{"formula": "HfLuO₆Ta", "sg": "P1̄", "xc": "DFT-HSE06", "E_form [eV per atom]": -3.4}
{"formula": "Cl₆TaTl", "sg": "C2/c", "xc": "DFT-PBE", "net magnetic moment μ [μ_B/atom]": 0.0}